With TASK, we obtain for a substitutional Hg impurity at the Zn site (Hg_{Zn}) in ZnBi₂MnO₆ in R3 (1/4 substitution) a total spin moment ms of the cell of 12 Bohr magnetons and a largest single-site spin moment (m_max) of 3.085 Bohr magnetons.

Calculations on a substitutional Al impurity at the Si site (Al_{Si}) in SiSTe in P-1 (1/12 substitution) with DD-PBE0 (remark: doubtful) yield a total spin moment ms of the cell of 1 Bohr magnetons.

Calculations on a neutral Rb vacancy (V_{Rb}) (4-fold site) in Rb₄SeTe in R-3m (24 atoms per supercell) with PBEsol+D3(BJ) yield a total spin moment ms of the cell of 1 Bohr magnetons and a largest single-site spin moment (m_max) of 0.212 Bohr magnetons.

Calculations on a substitutional Mn impurity at the Li site (Mn_{Li}) (site 2 of 2) in defect antifluorite Li₆CoO₄ (Mn doping level: 8.33%) with TASK yield a total spin moment ms of the cell of 10 Bohr magnetons and a largest single-site spin moment (m_max) of 4.252 Bohr magnetons.

With TASK, we obtain for a substitutional Re impurity at the Zn site (Re_{Zn}) (site 1 of 3) in 6H-ZnS (1/18 substitution) a total spin moment ms of the cell of 1 Bohr magnetons and a largest single-site spin moment (m_max) of 0.608 Bohr magnetons.

With AM05, we obtain for a neutral Sb vacancy (V_{Sb}) (site 2 of 2) in Cs₄Sb₂O₅ in Cm (44 atoms per supercell) (remark: doubtful: the moment doesn't fit the electron count, so bands are partly filled on this k-mesh) a total spin moment ms of the cell of 1.147 Bohr magnetons and a largest single-site spin moment (m_max) of 0.847 Bohr magnetons.

With SOGGA11, we obtain for a substitutional Si impurity at the P site (Si_{P}) (site 2 of 2) in Al₃P₂As in P2₁ (1/16 substitution) (remark: doubtful) a total spin moment ms of the cell of 0.249 Bohr magnetons and a largest single-site spin moment (m_max) of 0.033 Bohr magnetons.

With GGA-PBEsol, we obtain for a substitutional Co impurity at the Al site (Co_{Al}) in chalcopyrite LiAlTe₂ (1/10 substitution) (remark: doubtful: the moment doesn't fit the electron count, so bands are partly filled on this k-mesh) a total spin moment ms of the cell of 3.748 Bohr magnetons and a largest single-site spin moment (m_max) of 2.182 Bohr magnetons.

Calculations on a substitutional Ta impurity at the Nb site (Ta_{Nb}) in NbMoSeTe₃ in P3m1 (1/4 substitution) with HSE12 yield a total spin moment ms of the cell of 1.994 Bohr magnetons and a largest single-site spin moment (m_max) of 0.524 Bohr magnetons.

With GGA-PBEsol, we obtain for a substitutional Sn impurity at the P site (Sn_{P}) in MgMn₂P₂O₈F₂ in P-1 (1/4 substitution) a total spin moment ms of the cell of 1 Bohr magnetons and a largest single-site spin moment (m_max) of 3.207 Bohr magnetons.

With DD-RSH-CAM, we obtain for a neutral Se-on-Au antisite defect (Se_{Au}) (2-fold site) in ScAuOSe in P2₁ (32 atoms per supercell) (remark: doubtful) a total spin moment ms of the cell of 1 Bohr magnetons.

Calculations on Bi substituting for Se (next to 3 Mo) in WMo3S4Se4 in Pmm2 (1 in 8) with rVV10 yield a total spin moment ms of the cell of 0.936 Bohr magnetons and a largest single-site spin moment (m_max) of 0.140 Bohr magnetons.

Calculations on a neutral H interstitial in Cs4HBr3 in Cmmm (32-atom cell) with DFT-LDA (remark: doubtful: the moment doesn't fit the electron count, so bands are partly filled on this k-mesh) yield a total spin moment ms of the cell of 0.785 Bohr magnetons and a largest single-site spin moment (m_max) of 0.009 Bohr magnetons.

Calculations on a substitutional Re impurity at the Ga site (Re_{Ga}) (site 2 of 2) in gamma-GaSe in R3m (Re doping level: 12.5%) with LAK (remark: doubtful: the moment doesn't fit the electron count, so bands are partly filled on this k-mesh) yield a total spin moment ms of the cell of 1.658 Bohr magnetons and a largest single-site spin moment (m_max) of 1.381 Bohr magnetons.

With vdW-DF-cx, we obtain for a neutral O vacancy (V_{O}) (site 2 of 4) in InCu₃Ga₄O₈ in Pmm2 (32 atoms per supercell) (remark: doubtful) a total spin moment ms of the cell of 0.001 Bohr magnetons.

With r²SCAN, we obtain for Be substituting for N in CN in Pnnm (1 in 16) a total spin moment ms of the cell of 1 Bohr magnetons and a largest single-site spin moment (m_max) of 0.191 Bohr magnetons.

Calculations on a substitutional Ta impurity at the Ge site (Ta_{Ge}) in GeCu₂O₄ in Fddd (1/4 substitution) with LAK (remark: not the ground state) yield a total spin moment ms of the cell of 7 Bohr magnetons and a largest single-site spin moment (m_max) of 0.626 Bohr magnetons.

Calculations on a substitutional Sn impurity at the vanadium site (Sn_{V}) in Ta₂VO₆ in P4₂/mnm (1/4 substitution) with MS1 (remark: not the ground state) yield a total spin moment ms of the cell of 9 Bohr magnetons and a largest single-site spin moment (m_max) of 2.480 Bohr magnetons.

With PBEsol+D3, we obtain for a neutral Ga vacancy (V_{Ga}) (site 1 of 6) in InGa₆P₅As₂ in R3m (42 atoms per supercell) (remark: doubtful: the moment doesn't fit the electron count, so bands are partly filled on this k-mesh) a total spin moment ms of the cell of 1.375 Bohr magnetons and a largest single-site spin moment (m_max) of 0.351 Bohr magnetons.

With r²SCAN, we obtain for a neutral Hg vacancy (V_{Hg}) in Na₂HgBr₄ in Cmmm (28 atoms per supercell) a total spin moment ms of the cell of 2 Bohr magnetons and a largest single-site spin moment (m_max) of 0.195 Bohr magnetons.

With GGA-PBEsol, we obtain for a neutral Ba vacancy (V_{Ba}) (site 1 of 2) in Ba₃Hf₂ZrO₉ in P-3m1 (45 atoms per supercell) a total spin moment ms of the cell of 1.992 Bohr magnetons and a largest single-site spin moment (m_max) of 0.099 Bohr magnetons.

Calculations on a neutral Cd vacancy (V_{Cd}) (site 1 of 2) in CdS in P6₃mc (32 atoms per supercell) with GGA-PBEsol (remark: doubtful: the moment doesn't fit the electron count, so bands are partly filled on this k-mesh) yield a total spin moment ms of the cell of 0.700 Bohr magnetons and a largest single-site spin moment (m_max) of 0.084 Bohr magnetons.

With PBEsol+D3, we obtain for the neutral P self-interstitial (Pᵢ) in Ga₃BP₄ in Amm2 (32 atoms per supercell) (remark: doubtful: the moment doesn't fit the electron count, so bands are partly filled on this k-mesh) a total spin moment ms of the cell of 0.550 Bohr magnetons and a largest single-site spin moment (m_max) of 0.070 Bohr magnetons.

With r²SCAN, we obtain for a neutral Co vacancy in CdCoC2O6 in R-3 (40-atom cell) (remark: doubtful) a total spin moment ms of the cell of 11 Bohr magnetons and a largest single-site spin moment (m_max) of 2.945 Bohr magnetons.